First-principles data

harmonic transition-state theory on optB88-vdW//rev-vdW-DF2 gives SiIN(C(CH₃)(NCH₃))(CH₃)* + I* formation from SiI₂N(C(CH₃)(NCH₃))(CH₃)* on (110)-oriented, Ru/Si-terminated RuSi in its CsCl-type phase (remark: the same calculation in rev-vdW-DF2 missed its lab check on barriers; the saddle has no imaginary mode on a rigid slab) a log10 of the forward rate coefficient in s⁻¹ at 200 °C of 9.0, a log10 of the forward rate coefficient in s⁻¹ at 300 °C of 9.6, a log10 of the forward rate coefficient in s⁻¹ at 400 °C of 10.1 and a log10 of the backward rate constant in site⁻¹ s⁻¹ at 300 °C and unit coverages of 6.7.

harmonic transition-state theory on rev-vdW-DF2 gives the reaction Mo(EtCp)2* + O* → Mo(EtCp)* + cyclo[C(CH2CH3)(O)CHCHCHCH]* on Mo(110) (remark: this method missed its lab check on barriers; the saddle is only one stage's, and another may be higher; a lower path, on which other bonds change too, may exist; DFT didn't follow the whole path) a log₁₀(k_1/s⁻¹), forward step, per site with θ = 1 for each adsorbed reactant, T = 200 °C of -19.6, a log₁₀(k_1/s⁻¹), forward step, per site with θ = 1 for each adsorbed reactant, T = 300 °C of -14.0, a log₁₀(k_1/s⁻¹), forward step, per site with θ = 1 for each adsorbed reactant, T = 400 °C of -10.1 and a log10 of the backward rate constant in site⁻¹ s⁻¹ at 300 °C and unit coverages of 0.4.

harmonic transition-state theory on optB88-vdW//rev-vdW-DF2 predicts that N(CH₃)₃ loss from AlH₃(N(CH₃)₃)* to give AlH₃* + N(CH₃)₃* on rhodium (111) (remark: the same calculation in rev-vdW-DF2 missed its lab check on barriers; it probably has a faster way to split) has a log10 of the forward rate coefficient in s⁻¹ at 200 °C of -1.2, a log10 of the forward rate coefficient in s⁻¹ at 300 °C of 1.3, a log10 of the forward rate coefficient in s⁻¹ at 400 °C of 3.1, a log10 of the backward rate constant in site⁻¹ s⁻¹ at 300 °C and unit coverages of 3.4 and a log10 of the reactive sticking coefficient at 300 °C of 0.0.

harmonic transition-state theory on r²SCAN+rVV10//rev-vdW-DF2 gives adsorbed TaH(CH₃)₃Cl + adsorbed H → adsorbed Ta(CH₃)₃Cl + adsorbed H₂ on Al-terminated Al₃Ta(110) (remark: the same calculation in rev-vdW-DF2 missed its lab check on barriers; the saddle is only one stage's, and another may be higher; DFT didn't follow the whole path) a log₁₀(k_1/s⁻¹), forward step, per site with θ = 1 for each adsorbed reactant, T = 200 °C of 2.4, a log₁₀(k_1/s⁻¹), forward step, per site with θ = 1 for each adsorbed reactant, T = 300 °C of 4.3, a log₁₀(k_1/s⁻¹), forward step, per site with θ = 1 for each adsorbed reactant, T = 400 °C of 5.6 and a log10 of the backward rate constant in site⁻¹ s⁻¹ at 300 °C and unit coverages of 1.3.

harmonic transition-state theory on r²SCAN+rVV10//rev-vdW-DF2 predicts that the reaction Al(C2H5)* → Al* + C2H5* on Al-terminated Al3Ti(110) (remark: the same calculation in rev-vdW-DF2 missed its lab check on barriers) has a log10 of the forward rate coefficient in s⁻¹ at 200 °C of 1.2, a log10 of the forward rate coefficient in s⁻¹ at 300 °C of 3.1, a log10 of the forward rate coefficient in s⁻¹ at 400 °C of 4.5 and a log10 of the backward rate constant in site⁻¹ s⁻¹ at 300 °C and unit coverages of 8.4.

harmonic transition-state theory on RPBE//rev-vdW-DF2 gives the surface reaction WO(OH)Cl₂_ads + H_ads → WOCl₂_ads + H₂O_ads on Si-terminated tetragonal WSi₂(112) (remark: the surface itself rearranges; the saddle is only one stage's, and another may be higher; DFT didn't follow the whole path) a log₁₀(k_1/s⁻¹), forward step, per site with θ = 1 for each adsorbed reactant, T = 200 °C of -3.3, a log₁₀(k_1/s⁻¹), forward step, per site with θ = 1 for each adsorbed reactant, T = 300 °C of 0.0 and a log₁₀(k_1/s⁻¹), forward step, per site with θ = 1 for each adsorbed reactant, T = 400 °C of 2.4.

harmonic transition-state theory on RPBE//rev-vdW-DF2 gives SiHCl₂* → SiHCl* + Cl* on Cu(111) a log10 of the forward rate coefficient in s⁻¹ at 200 °C of 8.4, a log10 of the forward rate coefficient in s⁻¹ at 300 °C of 9.2, a log10 of the forward rate coefficient in s⁻¹ at 400 °C of 9.8 and a log10 of the backward rate constant in site⁻¹ s⁻¹ at 300 °C and unit coverages of 10.4.

harmonic transition-state theory on optB88-vdW//rev-vdW-DF2 gives the reaction Sc(cyclo[CCHCHCHCH])* → Sc* + cyclo[CCHCHCHCH]* on Al/Sc-terminated Al3Sc(111) precovered with 10.3 N per nm² (in-plane cell area 1.16 nm²) (remark: the same calculation in rev-vdW-DF2 missed its lab check on clean surfaces' barriers; the surface itself rearranges; the layer rearranges into a higher form than its reference, and a lower one may exist; the barrier may be far too high, as the path may not begin at the reactant's lowest pose; the saddle has no imaginary mode on a rigid slab; may include a further rebuilding of the surface) a log10 of the forward rate coefficient in s⁻¹ at 200 °C of 0.5, a log10 of the forward rate coefficient in s⁻¹ at 300 °C of 2.7 and a log10 of the forward rate coefficient in s⁻¹ at 400 °C of 4.2.

harmonic transition-state theory on r²SCAN+rVV10//rev-vdW-DF2 gives the transfer of one N(CH₃)₂ ligand from adsorbed Al(N(CH₃)₂)2(Me-amd) to the Al/Rh-terminated RhAl(110) surface to leave adsorbed Al(N(CH₃)₂)(Me-amd) (Me-amd: N,N'-dimethylacetamidinate) (remark: the same calculation in rev-vdW-DF2 missed its lab check on barriers; the barrier may be far too high, as the path may not begin at the reactant's lowest pose) a log10 of the forward rate coefficient in s⁻¹ at 200 °C of 5.8, a log10 of the forward rate coefficient in s⁻¹ at 300 °C of 7.2, a log10 of the forward rate coefficient in s⁻¹ at 400 °C of 8.2, a log10 of the backward rate constant in site⁻¹ s⁻¹ at 300 °C and unit coverages of 2.1 and a log10 of the reactive sticking coefficient at 300 °C of 0.0.

harmonic transition-state theory on rev-vdW-DF2 gives the reaction Ru(chd)(CO)* → Ru(CO)* + chd* on Ru(0001) (chd: 1,3-cyclohexadiene) (remark: this method missed its lab check on barriers; close to its periodic image, so may depend on the cell's size; DFT didn't follow the whole path) a log10 of the forward rate coefficient in s⁻¹ at 200 °C of 4.7, a log10 of the forward rate coefficient in s⁻¹ at 300 °C of 6.2, a log10 of the forward rate coefficient in s⁻¹ at 400 °C of 7.2 and a log10 of the backward rate constant in site⁻¹ s⁻¹ at 300 °C and unit coverages of 6.7.

harmonic transition-state theory on rev-vdW-DF2 gives the elementary step *SiHCl₂ → *SiCl₂ + *H on tetragonal-phase MoSi₂(110) with mixed Mo/Si termination (remark: this method missed its lab check on barriers) a log10 of the forward rate coefficient in s⁻¹ at 200 °C of 10.0, a log10 of the forward rate coefficient in s⁻¹ at 300 °C of 10.6, a log10 of the forward rate coefficient in s⁻¹ at 400 °C of 11.1 and a log10 of the backward rate constant in site⁻¹ s⁻¹ at 300 °C and unit coverages of 11.4.

harmonic transition-state theory on RPBE//rev-vdW-DF2 gives AlF* dissociation to Al* and F* on the W(110) surface a log10 of the forward rate coefficient in s⁻¹ at 200 °C of -1.5, a log10 of the forward rate coefficient in s⁻¹ at 300 °C of 0.9, a log10 of the forward rate coefficient in s⁻¹ at 400 °C of 2.6, a log10 of the backward rate constant in site⁻¹ s⁻¹ at 300 °C and unit coverages of 10.5 and a log10 of the reactive sticking coefficient at 300 °C of 0.0.